Task: estimate the r2SCAN result for P on Au's site at the top of the slip by 1/6[11-2] on (111) in Au (Fm-3m).
Answer: QTAIM charge of P in the site adjacent to the fault plane 0.08 e, nearest-neighbor distance of P on the site nearest the fault plane 2.51 Å, Q_Bader(P), far from the fault 0.07 e, P nearest-neighbour distance far from the fault plane 2.483 Å and relaxation volume at a bulk-like site far from the fault plane 1.7 Å^3

Q: What does r2SCAN + transition-state theory give for interstitial H in amorphous In-Ga-Zn oxide (In:Ga:Zn = 5:1:6) (162-atom sample no. 4) (remark: a learned potential made the glass; the activation energy is too high, to judge by measurements)?
A: The log10 D (cm²/s) at 100 °C, q = +1 is -14.3, the log10 D (cm²/s) at 200 °C, q = +1 is -11.6, the log10 D (cm²/s) at 300 °C, q = +1 is -9.8 and the log10 D (cm²/s) at 400 °C, q = +1 is -8.6.

Task: estimate the r2SCAN result for LiNbO3 (#161) (LiNbO3-type, (0001)[1-100] shear, other stress components relaxed).
Answer: true shear stress τ at γ = 15% 6.26 GPa, true shear stress τ at γ = 15.8% 6.30 GPa, true shear stress τ at γ = 16.6% 6.15 GPa and true shear stress τ at γ = 17.5% 6.00 GPa

Task: estimate the HSE06 ΔSCF on r2SCAN+rVV10 geometries result for a C atom (bonded to 3 H and O) of intact adsorbed SiMe3(OMe) on dehydrated amorphous SiO2 with strained, exposed Si sites and 1.4 free OH/nm² (θ = 0.69 nm⁻²) (remark: not checked against measurements; one small patch, and a learned potential made the glass; the surface is metastable, as it has a lower form).
Answer: core-level C 1s binding-energy shift (relative to C bonded to 3 H and O in gaseous SiMe3(OMe)) 1.11 eV

Task: estimate the PBE0-D3(BJ) result for the gas-phase reaction Sn(tBu)(NMe2)3 + H2O → Sn(tBu)(NMe2)2(OH) + HNMe2.
Answer: absolute value of the TS imaginary frequency 913 cm-1, breaking O-H bond length in the transition state 1.231 Å, breaking Sn-N bond length in the transition state 2.188 Å, interatomic distance between nitrogen and hydrogen in the transition state, for the bond that forms 1.255 Å and interatomic distance between tin and oxygen in the transition state, for the bond that forms 2.409 Å

Q: What does LDA give for wurtzite-type ZnO with magnesium substituted on 16.7% of the cation sites (cell and ions relaxed to zero stress, single Zn40Mg8O48 SQS cell) (remark: not checked against measurements)?
A: The ε_⊥(0) relative to c at fixed strain is 8.33 and the static dielectric tensor component ε_33 at fixed strain is 9.17.

Task: estimate the rev-vdW-DF2 result for cyclo[CCCHCHCH]_ad → CCHCHCHC_ad on the (110) surface of Mo (remark: not checked against measurements).
Answer: reaction energy with each species adsorbed separately -0.43 eV

Task: estimate the RPBE on rescaled PBEsol geometries result for the (3 3 -1) surface of RuAl (Pm-3m) (unreconstructed, vicinal to (110), lowest-energy edge termination in PBEsol at midway chemical potentials, whose least coordinated atom is Al with 7 neighbours, with 0.5 more Al atoms per period than the crystal and its terraces would have) (remark: not checked against measurements).
Answer: surface energy γ (chemical potentials midway between the pure elements' limits) 2.08 J m⁻²

Q: What does r2SCAN give for an In atom (bonded to 4 O; to 5 O without the defect; 2.50 Å from the defect) at an O vacancy holding one H (charge +1; as H on metal; the missing O was bonded to 1 In, 1 Ga and 2 Zn; nearest metals Ga at 1.9 Å, Zn at 2.0 Å, In at 2.5 Å, Zn at 2.6 Å and Zn at 3.3 Å) in amorphous indium gallium zinc oxide with an atomic ratio of In:Ga:Zn = 1:1:4 (remark: not checked against measurements; a learned potential made the glass; without the cell's charged background, about 0.2 eV higher per unit of positive charge; with the core hole its sign may differ)?
A: The ΔE_B(In 1s, initial state) with respect to the pristine-film In average is 0.09 eV and the initial-state indium 1s core-electron binding energy minus that of the same atom without the defect is 0.37 eV.

Q: What does r2SCAN on r2SCAN+rVV10 geometries give for a free-standing (100) film of 6 cation layers cut from polar orthorhombic (Pca21) HfO2 (polar axis c, with 1 HCl taken up on each face per 25 Å² cell) (remark: not checked against measurements)?
A: The surface energy γ (mean of both faces, relative to the crystal and free HCl at 0 K) is 0.73 J m⁻², the excess energy over the bulk monoclinic (P21/c) polymorph and free HCl molecules at 0 K is 254.0 meV per cation, the E_rel of the parent crystal (reference: bulk monoclinic P21/c) is 61.7 meV per cation and the binding energy per adsorbed HCl relative to the pristine film (negative for favorable binding) is -1.529 eV.

Task: estimate the optB88-vdW//r2SCAN+rVV10 result for the reaction RuCp2 → C10H9Ru* + H* (by C-H scission; RuCp2 = bis(cyclopentadienyl)ruthenium) at a full inhibitor layer of trimethoxy(propyl)silane (bound by Si(nPr)(OMe)3 → SiC6H15O3* + ½ H2; 1.9 per nm²), less one molecule per cell, on clean Ru(0001) (simulation cell cross-section 1.57 nm²) (remark: not checked against measurements).
Answer: adsorbed-product state energy with respect to the isolated reactants -1.56 eV

Task: estimate the PBEsol result for rutile-phase TiO2 containing 2 Al in place of Ti and 1 vacant O site per 16 formula units (single-domain (100) film held at +2% biaxial strain, 0 K, fixed cell, most favorable configuration found, space group P1, ideal rutile coordinate system) (remark: the same calculation in r2SCAN+rVV10 missed its lab check; the rutile cell can't hold a distortion that may lower it; the cell is polar, so this may be a frozen ferroelectric's response; r2SCAN+rVV10 missed a lab check of how strain shifts anatase's soft mode; undoped rutile TiO2 comes out much too soft).
Answer: induced OOP polarization at 1 MV/cm (dielectrically softer sense) 6.82 μC/cm² and energy-storage density W at 1 MV/cm normal to the film in the softer sense 3.42 J/cm³

Task: estimate the HSE06 (relaxed in HSE06) + transition-state theory with r2SCAN prefactors result for oxygen vacancy in amorphous indium–gallium oxide (In:Ga atomic ratio 1:1) (180-atom model no. 5) (remark: a learned potential made the glass; not checked against measurements).
Answer: base-10 logarithm of the defect diffusivity in cm²/s at 100 °C, Fermi energy at the conduction band edge, with trapping at charge 0 -14.5, base-10 logarithm of the defect diffusivity in cm²/s at 200 °C, Fermi energy at the conduction band edge, with trapping at charge 0 -11.9, base-10 logarithm of the defect diffusivity in cm²/s at 300 °C, Fermi energy at the conduction band edge, with trapping at charge 0 -10.1 and base-10 logarithm of the defect diffusivity in cm²/s at 400 °C, Fermi energy at the conduction band edge, with trapping at charge 0 -8.9

Task: estimate the B2GP-PLYP-D3(BJ)//ωB97X-D3(BJ) result for gaseous Ti(OEt)⁺ (triplet, cation of: ethoxotitanium) (remark: the singlet is spin-contaminated, so the true gap is probably about twice this).
Answer: E_el(S = 0) − E_el(S = 1) 0.46 eV

Task: estimate the HSE06 on r2SCAN geometries result for an O atom (neighbours Ga at 1.86 Å (which has 4 O), Ga at 1.88 Å (4 O), In at 2.08 Å (5 O); 1.87 Å from the defect) at an O vacancy (charge +2; the missing O was bonded to 3 In and 1 Ga; nearest metals Ga at 2.1 Å, In at 2.4 Å, In at 2.6 Å, Ga at 3.2 Å and In at 3.3 Å) in amorphous InGaO_x (In/Ga = 2/1) (remark: such values missed their lab check; a learned potential made the glass).
Answer: ¹⁷O C_Q 6.23 MHz and η_Q 0.13

Q: What does r2SCAN on HSE06 geometries give for a vacancy–chlorine defect pair (V_O–Cl_O) in monoclinic ZrO2 (#14) (charge -2, spin 1/2, on the O site with 4 Zr at a mean 2.21 Å and the O site with 3 Zr at a mean 2.09 Å, about C1 symmetry, nucleus: Zr with 6 O at 2.08 to 2.28 Å, 3.28 Å from the atom with the most spin) (remark: hardly checked against measurements for such a metal; the orbital term is left out, and may be large; the isotropic part lacks core polarization; in a test radical the isotropic part was over 25% off the all-electron value)?
A: The ⁹¹Zr anisotropic hyperfine coupling constant b (A∥ = a + 2b) is 4.05 MHz.

Q: What does PBE0-D3(BJ) give for gaseous ReO3H?
A: The electric dipole moment is 1.54 D, the highest occupied molecular orbital (HOMO) energy is -10.14 eV, the calculated HOMO-LUMO separation is 6.73 eV, the zero-point energy (ZPE) is 45.8 kJ/mol, the standard molar entropy S°_m(298 K) is 293 J/(mol K) and the harmonic ν̃ of the most intense IR band is 1035 cm-1.

Q: What does ωB97M-V//ωB97X-D3(BJ) give for the gas-phase dissociation Si(NMe2)2(OiPr) → Si(NMe2)2 + OiPr (remark: not checked against measurements)?
A: The BDE at 0 K is 2.84 eV.

Q: What does ωB97M-V/SMD//B3LYP-D4 give for the aqueous cleavage of the Ga-O bond of Ga(OH)2(H2O)-OZn(OH)(H2O)2 (a cluster model of an oxide of In, Ga, Zn or Sn, such as IGZO or ITO) by acid hydrolysis with H3O⁺ (3 additional explicit water molecules, 1 M etchant, hydrolysis) (remark: this method missed its lab check; includes the metal's uptake of water; the metal may hold too few waters; forms with a further bridge, which can be much lower, were left out)?
A: The electronic energy of the reactant complex relative to the isolated reactants is -128.4 kJ/mol, the ΔE‡ for Ga–O cleavage relative to separated reactants is -58.2 kJ/mol and the E_el(product complex) − E_el(separated reactants) is -110.5 kJ/mol.

Task: estimate the optB88-vdW//rev-vdW-DF2 result for an adlayer of IrCp on Ir(111) (cell cross-section 1.03 nm^2) (remark: not checked against measurements; a forced packing, past saturation).
Answer: mean reaction energy per adsorbate for forming the adlayer from Ir(s), CH4(g) and H2(g), at 4.8 nm⁻² 5.81 eV

Q: What does transition-state theory on r2SCAN+rVV10 give for the reaction Ru(tmm)(CO)3 → Ru(tmm)(CO)2* + CO (Ru(tmm)(CO)3 = tricarbonyl(trimethylenemethane)ruthenium) at a full inhibitor layer of 3-hexyne (bound by hexyne + H* → C6H11*; 2.7 per nm²), less one molecule per cell, on amorphous MoO3 with 4.1 OH per nm² (a model of molybdenum's native oxide) (1.46 nm² cell, gas at 10 Pa) (remark: not checked against measurements; an unconfirmed saddle; one patch of a glass that a learned potential made; with estimated vibrations)?
A: The Arrhenius activation energy of the surface reaction starting from the adsorbed state at 250 °C is 1.95 eV, the log10 A (s⁻¹), reaction from the adsorbed state, 250 °C is 13.5, the log10 of the rate constant from the adsorbed state in s⁻¹ at 250 °C is -5.3, the log10(k_−1/s⁻¹) for the reverse step at 250 °C is 10.9 and the log10 of the reaction probability per impingement at T = 250 °C is -16.3.

Q: What does B3LYP-D4/C-PCM with no outer waters give for aqueous [MoF4(H2O)2]⁻ (octahedral, quartet)?
A: The minimum molybdenum-to-fluorine bond distance is 2.022 Å, the length of the longest molybdenum–fluorine bond is 2.049 Å and the Mo–OH₂ distance is 2.232 Å.

Task: estimate the r2SCAN+rVV10 result for AlMe3 adsorbed on bare rutile GeO2(110) (molecular adsorption, coverage 0.93 nm⁻²) (remark: the gap nearly closes, so it's sensitive to the cell and method; at best metastable, as a reacted form is lower in r2SCAN+rVV10).
Answer: surface deformation energy 0.25 eV, E_def(adsorbate) 0.47 eV, adsorbate-slab interaction energy, excluding deformation energies -2.02 eV and change in nonlocal dispersion energy on adsorption -0.44 eV

Task: estimate the HSE06 result for an N dangling bond with three Ga back bonds close to the interface of SiO2 on (1-100) GaN (0.7 Å into the GaN from interface 2, total charge 0, reaction: N• + H2 → N-H + H) (remark: one path at one site in one model; not checked against measurements).
Answer: initial-state energy on the reaction path, measured from the bare neutral dangling bond and isolated H2 0.00 eV, energy at the top of the minimum-energy path relative to the unreacted neutral dangling bond and isolated H2 0.22 eV, energy of the final state with respect to the neutral dangling bond plus free H2 -0.46 eV and asymptotic reaction energy (separated reactants to separated products) -0.47 eV

Q: What does HSE06 on r2SCAN geometries give for As on Si's site at the Frank partial of interstitial type in Si (Fd-3m) (Burgers vector 1/3⟨111⟩, line along ⟨110⟩, fault plane (111), core structure: 5/7 ring, with every atom fourfold, one defect per 15.4 Å of line) (remark: not checked against measurements)?
A: The most stable charge state at the dislocation core with the Fermi level at mid-gap is 1 e and the ground-state charge of the defect in bulk material away from the dislocation, E_F at the middle of the band gap is 1 e.

Q: What does rev-vdW-DF2//r2SCAN+rVV10 give for the reaction Hf(NEtMe)4 → Hf(NEtMe)3* + NEtMe* (Hf(NEtMe)4 = tetrakis(ethylmethylamido)hafnium) on clean Cu(111) (simulation cell cross-section 1.48 nm²) (remark: r2SCAN+rVV10 missed its lab check on barriers)?
A: The barrier height measured from the adsorbed state is 0.46 eV and the transition-state energy referenced to the reactants at infinite separation is -0.86 eV.

Task: estimate the HSE06 (partly with r2SCAN force constants) + T-matrix and Boltzmann transport result for iron replacing tin (Fe_Sn) in cassiterite (SnO2) (charge state +1, 3 unpaired electrons, free-carrier scattering neglected, defect concentration 1 × 10²⁰ cm⁻³) (remark: the same calculation in r2SCAN missed its lab check on dopants that give free carriers; leaves out scattering by the defect's spin or reorientation; the change in the bonds probably reaches beyond the atoms calculated).
Answer: mean phonon-defect scattering rate τ⁻¹ at 1.5 THz from the mass perturbation V_M alone 0.21 ns⁻¹, mean phonon-defect scattering rate τ⁻¹ at 2 THz from the mass perturbation V_M alone 0.71 ns⁻¹, mean phonon-defect scattering rate τ⁻¹ at 3 THz from the mass perturbation V_M alone 4.4 ns⁻¹, mean phonon-defect scattering rate τ⁻¹ at 4 THz from the mass perturbation V_M alone 21 ns⁻¹, mean phonon-defect scattering rate τ⁻¹ at 6 THz from the mass perturbation V_M alone 42 ns⁻¹ and mean phonon-defect scattering rate τ⁻¹ at 8 THz from the mass perturbation V_M alone 31 ns⁻¹

Task: estimate the LAK on r2SCAN geometries result for a Zn atom (bonded to 4 O; 2.46 Å from the defect) at interstitial H (charge -1; as a hydroxyl; nearest metals Ga at 2.4 Å, Zn at 2.5 Å, In at 2.5 Å, Zn at 3.0 Å and In at 3.0 Å) in amorphous InGaZnO4 of low density (4.75 g/cm³) (remark: such values missed their lab check; a learned potential made the glass; it may ionize in a larger cell; metals trap two of the electrons, and in HSE06 such forms are almost never as stable as charge +1).
Answer: ⁶⁷Zn NMR quadrupolar coupling parameter C_Q 21.4 MHz

Q: What does transition-state theory on r2SCAN+rVV10 give for tetrakis(dimethylamido)molybdenum adsorbed on bare C54-TiSi2(001) (1.57 nm² cell) (remark: not checked against measurements; the slab has a lower form)?
A: The Arrhenius desorption activation energy of the intact molecule at 250 °C is 4.47 eV, the log10 of the desorption prefactor of the molecularly adsorbed species in s⁻¹ at 250 °C is 24.1, the decadic logarithm of the molecular desorption rate constant in s⁻¹ at 150 °C is -29.1, the decadic logarithm of the molecular desorption rate constant in s⁻¹ at 250 °C is -18.9, the decadic logarithm of the molecular desorption rate constant in s⁻¹ at 350 °C is -12.0 and the decadic logarithm of the molecular desorption rate constant in s⁻¹ at 450 °C is -7.1.

Task: estimate the r2SCAN result for H bound to a monovacancy in Rh (#225) (hydrogen with 3 Rh in its first coordination shell).
Answer: H LVM energy (lowest of 3 modes, fixed host) 97 meV, H LVM energy (middle of 3 modes, fixed host) 97 meV and ħω_max of the three H modes (fixed host) 141 meV

Q: What does ωB97X-D3(BJ) give for gaseous BCl3(OH2)⁻ (doublet, in loosely held pieces, anion of: aquatrichloroboron)?
A: The charge on the B atom from Hirshfeld population analysis (HPA) is 0.07 e, the least positive Hirshfeld charge at a single Cl center is -0.30 e, the highest net charge on an individual chlorine atom from Hirshfeld population analysis is -0.26 e, the Hirshfeld spin population on the B atom is 0.02, the minimum stockholder (Hirshfeld) spin population at an individual Cl atom is 0.00 and the maximum Hirshfeld spin population on a single Cl atom is 0.01.

Task: estimate the r2SCAN result for a Ga atom (bonded to 5 O; 3.86 Å from the defect) at interstitial H (charge -1; as a hydroxyl; nearest metals Zn at 2.3 Å, In at 2.5 Å, Zn at 2.5 Å, In at 2.6 Å and Ga at 2.7 Å) in amorphous In-Ga-Zn oxide (In:Ga:Zn = 2:1:2) (remark: not checked against measurements; a learned potential made the glass; it may ionize in a larger cell; metals trap two of the electrons, and in HSE06 such forms are almost never as stable as charge +1; includes a lasting rearrangement of the glass; without the cell's charged background, about 0.2 eV higher per unit of positive charge; with the core hole its sign may differ).
Answer: ΔE_B(Ga 1s, initial state) with respect to the pristine-film Ga average -0.12 eV and initial-state gallium 1s core-electron binding energy minus that of the same atom without the defect -0.09 eV